an As vacancy near the interface of Al2O3 on cation-terminated In0.5Ga0.5As(001), 4.8 Å into the In0.5Ga0.5As from interface 2, the lower cation-terminated (001) face of In0.5Ga0.5As against Al2O3, at a site bonded to 2 Ga + 2 In by HISS (remark: one site in one model; shallow levels aren't counted) → q (E_VBM ≤ EF ≤ E_CBM, In₀.₅Ga₀.₅As) 1 e